Computed values

Within r²SCAN, interstitial S in Rh7B3 [P63mc] (remark: with one B atom pushed out of its site, with the framework broken) is found to have a S–host binding energy for a single guest atom of -0.81 eV.

Within r²SCAN, a sulfur interstitial (S$_\text{i}$) in tetragonal HfTi$_4$N$_4$ [I4/m, #87] is found to have a S–host binding energy for a single guest atom of 0.60 eV, a relaxation volume Ω$_{rel}$ of an interstitial sulfur atom of 10.4 Å3 and a change in total cell magnetisation on addition of one sulfur atom of 0.00 μ_B.

A sulfur interstitial (S$_\text{i}$) in monoclinic BaAu$_2$Zn$_3$ [C2/m, #12] was studied in r²SCAN, where its S–host binding energy for a single guest atom equals 1.16 eV, its relaxation volume Ω$_{rel}$ of an interstitial sulfur atom equals 23.8 Å3 and its change in total cell magnetisation on addition of one sulfur atom equals 0.00 μ_B.

Within r²SCAN, a sulfur interstitial (S$_\text{i}$) in triclinic Pt$_{13}$B$_2$ [P$\bar{1}$, #2] (remark: with the framework broken) is found to have a S–host binding energy for a single guest atom of -0.92 eV.